Calculated properties

crystal	space group	theory	volume per atom [Å3/atom]
Li<sub>3</sub>SrVN<sub>3</sub>	R-3	r2SCAN	12.0